DFT results

LDA predicts that neutral antisite Te on the Se sublattice (site 1 of 4) in ordered Ga₀.₅Al₀.₅Te₀.₅Se₀.₅ [P3m1, trigonal] (48-atom cell, μi = μi(pure element)) (remark: doubtful: it includes the strain energy of another functional's geometry) has a defect formation enthalpy ΔHf of 0.3 eV.
vdW-DF-C09 predicts that the (100) surface of TiMn2Ga5 [I4/mmm] (9.5 Å film) (remark: doubtful: it includes the strain energy of another functional's geometry) has a surface energy γ of 1.8 J/m².
optB86b-vdW predicts that a neutral Zr vacancy in GaNi₄Zr [F-43m, cubic] (24-atom host supercell) has a DOS near EF (about ±0.4 eV) of 0.791 states/eV per atom.
In the lab, O3Sc2 (Ia-3) shows a band gap of 5.9 eV (single crystal). LAK predicts that B-type O₃Sc₂ [C2/m, monoclinic] has a calculated max. energy gap near EF of 4.204 eV and a calculated HOMO-LUMO gap of 4.204 eV.
PBEsol gives Cu substituting for Co (12-fold site) in Co21B6Sn2 [Fm-3m] (1 in 21) a lattice parameter a of 10.43 angstrom, an average distance from the dopant site to its 12 nearest neighbors of 2.490 angstrom and a relative change in volume per atom of 0.138 %.
TASK predicts that a Zr-on-Ta substitution in O₅Ta₂ [Pmmn, orthorhombic] (dopant: Zr, 12.5%) (remark: doubtful: the moment doesn't fit the electron count, so bands are partly filled on this k-mesh) has a net magnetic moment of the simulation cell (spin only) of 0.760 μ_B and a maximum local spin moment of 0.179 μ_B.
rVV10 predicts that the neutral Zr self-interstitial in ordered Hf₀.₂₅Zr₀.₇₅Se₂ [R-3m, rhombohedral] (24-atom cell, μi = μi(pure element)) has a defect formation enthalpy ΔHf of -1.4 eV.
r2SCAN gives a Rb-on-Ba substitution in AgBaGaMg₂ [I4mm, tetragonal] (1/5 substitution) a DOS near EF (about ±0.4 eV) of 0.548 states/eV per atom.
LDA gives a Rb-on-Cs substitution in BCsF₄ [Pnma, orthorhombic] (1/4 substitution) (remark: doubtful: it includes the strain energy of another functional's geometry) a substitutional energy of 0.1 eV.
r2SCAN predicts that CuPd₂Pt(001) [Cmcm, orthorhombic] (9.6 Å slab) has a mean distance to the closest neighbouring atom of 2.626 angstrom, a slab thickness between the outermost nuclei of 7.727 angstrom and a shortest nearest-neighbor distance of 2.566 angstrom.
HSE06 gives a Zr-on-Ti substitution in BaS₄Ti [C2/c, monoclinic] (1/8 substitution) a lattice parameter a of 7.039 angstrom, a length of lattice vector b of 16.96 angstrom, a c lattice constant of 5.686 angstrom, an average distance from the dopant site to its 6 nearest neighbors of 2.572 angstrom and a relative change in volume per atom of 0.991 %.
In the lab, undoped CuGaS2 (chalcopyrite, I-42d) shows a band gap of 2.5 eV (298 K). HSE06 gives a Cd-on-Ga substitution in chalcopyrite CuGaS₂ (1/8 substitution) (remark: doubtful: a missing or small moment may come from starting with too little spin, or none) a calculated max. energy gap near EF of 2.100 eV and a calculated HOMO-LUMO gap of 0.000 eV.
SevenNet-l3i5 (machine-learned potential) predicts that In₄PdPt₃ [Im-3m, cubic] has a highest Γ-point phonon frequency of the simulation cell of 144.5 cm⁻¹ and a formation energy referenced to the Pm-3m phases of PdIn and PtIn of 3.048 meV/atom.
r2SCAN+rVV10 predicts that In₇NiSe₈ [Cm, monoclinic] (dopants far apart) (remark: doubtful: the moment doesn't fit the electron count, so bands are partly filled on this k-mesh) has a net magnetic moment of the simulation cell (spin only) of 2.133 μ_B and a maximum local spin moment of 0.952 μ_B.
r2SCAN predicts that ordered Lu₂Sn₁.₅Ge₀.₅O₇ [R-3m, rhombohedral] has a ρ of 8.458 g/cc, a mean distance to the closest neighbouring atom of 2.044 angstrom, a lattice parameter a of 7.205 angstrom, a c lattice constant of 17.72 angstrom, a Sn–neighbour distance averaged over the 6 closest atoms of 2.046 angstrom and a Ge–neighbour distance averaged over the 6 closest atoms of 1.904 angstrom.
HSE06 gives Cl₃FrTl₂(100) [I4/mmm, tetragonal] (7.0 Å slab) a surface energy γ of 0.2 J/m².
rev-vdW-DF2 gives a sheet of CrClBr2 [C2/m] (2 layers) a cleavage energy Ecl of 0.2 J/m².
PET-MAD-S 1.6 (machine-learned potential) predicts that the (100) surface of LaPtGe3 [P2/m] (12.7 Å film) has a surface energy γ of 1.0 J/m².
PBEsol gives a neutral In-on-As antisite (site 7 of 7) in In7AlPAs7 [Pmm2] (32-atom cell) a mean outward relaxation of the nearest neighbours around the defect of 0.138 angstrom and a max. displacement of host atoms of 0.173 angstrom.
PET-OMat-S (machine-learned potential) gives Ni₄Pd₃ [R3m, rhombohedral] a lowest ω_opt(Γ) (< 0 if imaginary) of 50.72 cm⁻¹.
SevenNet-0 (machine-learned potential) predicts that Ge substituting for Ni in L12 MnNi3 [Pm-3m] (1 in 24) has a substitutional energy of -0.3 eV.
MACE-MPA-0 (machine-learned potential) predicts that a neutral H interstitial in IrCo4 [I4/mmm] (25-atom cell, Co-rich) has a defect formation enthalpy ΔHf of 0.1 eV.
r2SCAN predicts that Al₃CuFe₂(110) [P4/mmm, tetragonal] (6.1 Å slab) has a work function φ of 4.6 eV.
HSE06 gives Ti substituting for Mg in MgC2 [P42/mnm] (1 in 16) a calculated max. energy gap near EF of 2.094 eV, a calculated HOMO-LUMO gap of 1.126 eV, a net magnetic moment of the simulation cell (spin only) of 2 μ_B and a maximum local spin moment of 1.209 μ_B.